tetragonal thallium indium ditelluride, T = 300 K
functional: r2SCAN+rVV10
frequency below which heat is carried in 100 nm grains (50%): 46 cm-1
frequency below which heat is carried in 100 nm grains (90%): 160 cm-1

ZnIn2SnSb4 [I-42m, tetragonal], T = 300 K
functional: r2SCAN+rVV10
frequency below which heat is carried in 100 nm grains (50%): 45 cm-1
frequency below which heat is carried in 100 nm grains (90%): 109 cm-1

Lu2CCl2 [R-3m, rhombohedral], T = 600 K
functional: r2SCAN+rVV10
frequency below which heat is carried in 100 nm grains (50%): 76 cm-1
frequency below which heat is carried in 100 nm grains (90%): 183 cm-1

Mn2Pt2O7 [Fd-3m, cubic], T = 600 K
functional: r2SCAN+U
frequency below which heat is carried in 100 nm grains (50%): 85 cm-1
frequency below which heat is carried in 100 nm grains (90%): 286 cm-1

AgRhGeS4 [Imma], at 300 K
functional: r2SCAN
frequency below which heat is carried in 100 nm grains (50%): 61 cm-1
frequency below which heat is carried in 100 nm grains (90%): 191 cm-1

La3Y2Ga3O12 [Ia-3d, cubic], T = 300 K
functional: r2SCAN
frequency below which heat is carried in 100 nm grains (50%): 59 cm-1
frequency below which heat is carried in 100 nm grains (90%): 175 cm-1

CdBe2Se3 [Fdd2, orthorhombic], T = 300 K
functional: r2SCAN
frequency below which heat is carried in 100 nm grains (50%): 47 cm-1
frequency below which heat is carried in 100 nm grains (90%): 156 cm-1

In3SnO6 [R-3, rhombohedral], T = 600 K
functional: r2SCAN
frequency below which heat is carried in 100 nm grains (50%): 57 cm-1
frequency below which heat is carried in 100 nm grains (90%): 151 cm-1

BaGa2Se4 [Cccm, orthorhombic], T = 600 K
functional: r2SCAN+rVV10
frequency below which heat is carried in 100 nm grains (50%): 42 cm-1
frequency below which heat is carried in 100 nm grains (90%): 133 cm-1

GePN3 [P21], at 600 K
functional: r2SCAN
frequency below which heat is carried in 100 nm grains (50%): 116 cm-1
frequency below which heat is carried in 100 nm grains (90%): 230 cm-1

calcite-type indium borate, T = 600 K
functional: r2SCAN
frequency below which heat is carried in 100 nm grains (50%): 107 cm-1
frequency below which heat is carried in 100 nm grains (90%): 217 cm-1

InRhF6 [R-3], at 600 K
functional: r2SCAN
frequency below which heat is carried in 100 nm grains (50%): 63 cm-1
frequency below which heat is carried in 100 nm grains (90%): 150 cm-1